First-principles data

When the gas-phase reaction Cr(CO)5(N2) → Cr(CO)4(N2) + CO is calculated with a collision-limit estimate on CCSD(T)//PBE0-D3(BJ) (remark: not checked against measurements), the log₁₀ of the upper-bound high-pressure-limit rate coefficient in s⁻¹ at 200 °C is 0.5, the log₁₀ of the upper-bound high-pressure-limit rate coefficient in s⁻¹ at 300 °C is 3.7 and the log₁₀ of the upper-bound high-pressure-limit rate coefficient in s⁻¹ at 400 °C is 5.9.
When the gas-phase reaction Si(OtBu)4 → Si(OtBu)3 + OtBu is calculated with a collision-limit estimate on ωB97M-V//PBE0-D3(BJ) (remark: not checked against measurements), the log₁₀ of the upper-bound high-pressure-limit rate coefficient in s⁻¹ at 200 °C is -38.2, the log₁₀ of the upper-bound high-pressure-limit rate coefficient in s⁻¹ at 300 °C is -27.7 and the log₁₀ of the upper-bound high-pressure-limit rate coefficient in s⁻¹ at 400 °C is -20.4.
When the gas-phase reaction [Rh(CO)4]2 → 2 Rh(CO)4 is calculated with a collision-limit estimate on ωB97M(2)//PBE0-D3(BJ) (remark: not checked against measurements; far from the other functionals; the dimer is a loose pair), the log₁₀ of the upper-bound high-pressure-limit rate coefficient in s⁻¹ at 200 °C is -1.9, the log₁₀ of the upper-bound high-pressure-limit rate coefficient in s⁻¹ at 300 °C is 2.0 and the log₁₀ of the upper-bound high-pressure-limit rate coefficient in s⁻¹ at 400 °C is 4.7.
When the gas-phase reaction InMe2(NiPr2) → InMe2 + NiPr2 is calculated with a collision-limit estimate on CCSD(T)//PBE0-D3(BJ) (remark: not checked against measurements), the log₁₀ of the upper-bound high-pressure-limit rate coefficient in s⁻¹ at 200 °C is -9.5, the log₁₀ of the upper-bound high-pressure-limit rate coefficient in s⁻¹ at 300 °C is -4.4 and the log₁₀ of the upper-bound high-pressure-limit rate coefficient in s⁻¹ at 400 °C is -0.7.
We ran a collision-limit estimate on ωB97M(2)//PBE0-D3(BJ) on the gas-phase reaction NbF5(OH2) → NbF5 + H2O (remark: not checked against measurements) and found that its log₁₀ of the upper-bound high-pressure-limit rate coefficient in s⁻¹ at 200 °C is 7.8, its log₁₀ of the upper-bound high-pressure-limit rate coefficient in s⁻¹ at 300 °C is 9.3 and its log₁₀ of the upper-bound high-pressure-limit rate coefficient in s⁻¹ at 400 °C is 10.3.
We ran a collision-limit estimate on r²SCAN-D4//PBE0-D3(BJ) on the gas-phase reaction Ru(tfac)2 → Ru(tfac) + tfac (tfac: trifluoroacetylacetonato) (remark: not checked against measurements; a ground state's spin is unsure) and found that its log₁₀ of the upper-bound high-pressure-limit rate coefficient in s⁻¹ at 200 °C is -29.7, its log₁₀ of the upper-bound high-pressure-limit rate coefficient in s⁻¹ at 300 °C is -20.7 and its log₁₀ of the upper-bound high-pressure-limit rate coefficient in s⁻¹ at 400 °C is -14.5.
When the gas-phase reaction [CuCl]2 → 2 CuCl is calculated with a collision-limit estimate on PBE0-D3(BJ) (remark: not checked against measurements), the log₁₀ of the upper-bound high-pressure-limit rate coefficient in s⁻¹ at 200 °C is -6.3, the log₁₀ of the upper-bound high-pressure-limit rate coefficient in s⁻¹ at 300 °C is -2.3 and the log₁₀ of the upper-bound high-pressure-limit rate coefficient in s⁻¹ at 400 °C is 0.5.
We ran a collision-limit estimate on ωB97M-V//PBE0-D3(BJ) on the gas-phase reaction GaMe2(dmp) → GaMe2 + dmp (dmp: 3-dimethylaminopropyl) (remark: not checked against measurements) and found that its log₁₀ of the upper-bound high-pressure-limit rate coefficient in s⁻¹ at 200 °C is -20.2, its log₁₀ of the upper-bound high-pressure-limit rate coefficient in s⁻¹ at 300 °C is -13.0 and its log₁₀ of the upper-bound high-pressure-limit rate coefficient in s⁻¹ at 400 °C is -8.0.
We ran a collision-limit estimate on ωB97M(2)//PBE0-D3(BJ) on the gas-phase reaction Ti(CH2Ph)(NMe2)3 → Ti(NMe2)3 + CH2Ph (remark: not checked against measurements) and found that its log₁₀ of the upper-bound high-pressure-limit rate coefficient in s⁻¹ at 200 °C is -8.0, its log₁₀ of the upper-bound high-pressure-limit rate coefficient in s⁻¹ at 300 °C is -3.1 and its log₁₀ of the upper-bound high-pressure-limit rate coefficient in s⁻¹ at 400 °C is 0.3.
When the gas-phase reaction [Cd(NMe2)2]2 → 2 Cd(NMe2)2 is calculated with a collision-limit estimate on ωB97M-V//PBE0-D3(BJ) (remark: not checked against measurements), the log₁₀ of the upper-bound high-pressure-limit rate coefficient in s⁻¹ at 200 °C is 4.3, the log₁₀ of the upper-bound high-pressure-limit rate coefficient in s⁻¹ at 300 °C is 7.0 and the log₁₀ of the upper-bound high-pressure-limit rate coefficient in s⁻¹ at 400 °C is 8.8.
When the gas-phase reaction [ZnHMe]2 → 2 ZnHMe is calculated with a collision-limit estimate on ωB97M-V//PBE0-D3(BJ) (remark: not checked against measurements), the log₁₀ of the upper-bound high-pressure-limit rate coefficient in s⁻¹ at 200 °C is 12.9.
When the gas-phase reaction BMe2(NHEt) → BMe2 + NHEt is calculated with a collision-limit estimate on PBE0-D3(BJ) (remark: not checked against measurements), the log₁₀ of the upper-bound high-pressure-limit rate coefficient in s⁻¹ at 200 °C is -38.4, the log₁₀ of the upper-bound high-pressure-limit rate coefficient in s⁻¹ at 300 °C is -28.2 and the log₁₀ of the upper-bound high-pressure-limit rate coefficient in s⁻¹ at 400 °C is -21.0.